First-principles data

We ran PET-MAD-S 1.6+D3(BJ) (machine-learned potential) on AgCuRb₂Te₂ [No. 187] and found that its average volume per atom is 31.9 Å³ per atom.
When Cs4SiCN4 [C2/m] is calculated with r2SCAN, the average volume per atom is 26.6 Å³ per atom.
When BrCl₂F₄IK₄ [No. 38] (biaxial ε_∥ = -1.5%, (001) plane) is calculated with PET-OMAD-S (machine-learned potential), the average volume per atom is 23.2 Å³ per atom.
We ran r2SCAN+D3(BJ) on Mo₂Se₆Ti [No. 156] (biaxial ε_∥ = -1.5%, (0001) plane) and found that its average volume per atom is 20.4 Å³ per atom.
When BrCsF₂ [No. 166] (biaxial ε_∥ = +0.75%, (0001) plane) is calculated with r2SCAN, the average volume per atom is 23.9 Å³ per atom.
When AuBrCO [No. 59] is calculated with PET-OMAD-S+D3(BJ) (machine-learned potential) (remark: doubtful: it relaxed to a cell whose proportions differ from the given one's by over 8%), the average volume per atom is 21.3 Å³ per atom.
When BaMgAl [I4/mmm] (+2% uniaxial strain along [110]) is calculated with r2SCAN, the average volume per atom is 32.4 Å³ per atom.
When MgZn3Zr4Bi4 [I4mm] is calculated with PBEsol, the average volume per atom is 22.5 Å³ per atom.
When CHf₂N₃Ta₂ [No. 156] is calculated with SevenNet-l3i5 (machine-learned potential), the average volume per atom is 11.5 Å³ per atom.
We ran r2SCAN on SeTe₂Zn₃ [No. 186] and found that its average volume per atom is 26.6 Å³ per atom.
When H₄LiNS₄W [No. 82] is calculated with r2SCAN+D3(BJ), the average volume per atom is 16.8 Å³ per atom.
We ran r2SCAN on L21 Pd₂SnZr and found that its average volume per atom is 17.9 Å³ per atom.